Simulation summary

AlGa₂InAs₄ (space group Pmm2)
functional: MACE-MPA-0 (machine-learned potential)
min. optical phonon freq. at Γ (imag. as negative): 56.31 cm-1

L10 CuAu (space group P4/mmm), uniaxially strained by -2.4% along [001]
functional: LDA
min. optical phonon freq. at Γ (imag. as negative): 159.7 cm-1

Ga₄CO₄ (space group I-4), uniaxially strained by +0.5% along [110]
functional: r²SCAN
min. optical phonon freq. at Γ (imag. as negative): 158.0 cm-1
average ε∞: 4.090
long-wavelength refractive index n∞ averaged over polarisation directions: 2.022

Ge6SiO8 (space group F-43m), on the lattice of Sn6SiO8
functional: GGA-PBEsol
min. optical phonon freq. at Γ (imag. as negative): -143.8 cm-1

W₈TaZr (space group P-1)
functional: GGA-PBEsol
min. optical phonon freq. at Γ (imag. as negative): 129.1 cm-1

In₂Ca₂S₅ (space group P-3m1), biaxially strained by +1.6% in the (0001) plane, cell otherwise fixed
functional: vdW-DF2
min. optical phonon freq. at Γ (imag. as negative): 32.46 cm-1

AlGa₂B₃N₂P₄ (space group Cm), +1.5% equibiaxial strain in (001)
functional: HSE06
min. optical phonon freq. at Γ (imag. as negative): 103.0 cm-1

Zn₆Te₅S (space group Cm), biaxially strained by +2% in the (001) plane, cell otherwise fixed
functional: r2SCAN+D3(BJ)
min. optical phonon freq. at Γ (imag. as negative): 36.83 cm-1

3R-CuLaO₂
functional: PET-OMAD-S (machine-learned potential)
min. optical phonon freq. at Γ (imag. as negative): 101.1 cm-1

CsI₂ (space group C2/m), [010], [100] shear strain component = +6.75%
functional: MACE-MPA-0+D3(BJ) (machine-learned potential)
min. optical phonon freq. at Γ (imag. as negative): 18.17 cm-1

Ga₂HgSeTe₃ (space group P1)
functional: HSE06
min. optical phonon freq. at Γ (imag. as negative): 41.65 cm-1

KSiO₂H (space group Cmcm), using the KCO₂H cell parameters
functional: GGA-PBEsol
min. optical phonon freq. at Γ (imag. as negative): -416.4 cm-1
average ε∞: 3.051
long-wavelength refractive index n∞ averaged over polarisation directions: 1.747

ZnCdMgTe₃ (space group P1)
functional: r²SCAN
min. optical phonon freq. at Γ (imag. as negative): 35.73 cm-1

AlZn₂ (space group I4/mmm)
functional: HSE06
min. optical phonon freq. at Γ (imag. as negative): 109.0 cm-1

manganese aluminium boride MAB phase (space group Cmmm), uniaxially strained by -1% along [100]
functional: PET-OMat-S (machine-learned potential)
min. optical phonon freq. at Γ (imag. as negative): 212.5 cm-1

chromium diselenide (space group Pa-3), using the CrS₂ cell parameters
functional: r²SCAN
min. optical phonon freq. at Γ (imag. as negative): 100.4 cm-1

RbAlPH (space group P63mc)
functional: GGA-PBEsol
min. optical phonon freq. at Γ (imag. as negative): 62.84 cm-1
average ε∞: 5.558
long-wavelength refractive index n∞ averaged over polarisation directions: 2.357
extraordinary minus ordinary refractive index: -0.367

Zr₃S₃SeTe₂ (space group Cm), -1.5% equibiaxial strain in (001)
functional: r2SCAN+D3(BJ)
min. optical phonon freq. at Γ (imag. as negative): 45.72 cm-1

YSrB₂O₆ (space group R-3)
functional: GGA-PBEsol
min. optical phonon freq. at Γ (imag. as negative): 103.3 cm-1

ZrReS4 (space group Cm)
functional: r2SCAN+D3(BJ)
min. optical phonon freq. at Γ (imag. as negative): 126.1 cm-1

Ga₃In₂NAs₄ (space group R3m)
functional: PET-OMat-S (machine-learned potential)
min. optical phonon freq. at Γ (imag. as negative): 33.92 cm-1

Li2TlPO4 (space group I-42m), -0.5% uniaxial strain along [100]
functional: HSE06
min. optical phonon freq. at Γ (imag. as negative): 39.06 cm-1

BiCuSrSe₃ (space group P2₁/m)
functional: r²SCAN
min. optical phonon freq. at Γ (imag. as negative): 38.99 cm-1
isotropic average of the lattice thermal conductivity tensor at 300 K: 0.922 W/m-K
lattice thermal conductivity (κxx + κyy + κzz)/3 at 300 K with one isotope per element: 0.923 W/m-K

AuAlSr₂ (space group Amm2)
functional: PET-OMat-S (machine-learned potential)
min. optical phonon freq. at Γ (imag. as negative): 58.10 cm-1

ZnAgAu₂ (space group P4/mmm), at a pressure of 6 GPa
functional: HSE06
min. optical phonon freq. at Γ (imag. as negative): 73.36 cm-1

InAsS₄ (space group I-4)
functional: GGA-PBEsol
min. optical phonon freq. at Γ (imag. as negative): 68.21 cm-1
average ε∞: 6.423
long-wavelength refractive index n∞ averaged over polarisation directions: 2.534
extraordinary minus ordinary refractive index: 0.093

AgPdLu₂ (space group P4/mmm)
functional: vdW-DF-cx
min. optical phonon freq. at Γ (imag. as negative): 74.18 cm-1

Al₂Sr₃As₄ (space group C2/c), at a pressure of 0.5 GPa
functional: GGA-PBEsol
min. optical phonon freq. at Γ (imag. as negative): 55.05 cm-1

TiYSi (space group P4/nmm)
functional: r²SCAN
min. optical phonon freq. at Γ (imag. as negative): 131.6 cm-1

MoNb₂Hf (space group Immm)
functional: PET-MAD-S 1.6 (machine-learned potential)
min. optical phonon freq. at Γ (imag. as negative): 132.1 cm-1

Nb₂Ta₃CN₄ (space group P3m1)
functional: GGA-PBEsol
min. optical phonon freq. at Γ (imag. as negative): 85.02 cm-1
ρab (phonon-limited, 300 K): 15.93 uOhm cm
electron-phonon coupling strength λ: 0.214
conduction-electron mean free path at 300 K: 8.912 nm

ZnPd₂Au (space group P4/mmm)
functional: GGA-PBEsol
min. optical phonon freq. at Γ (imag. as negative): 84.98 cm-1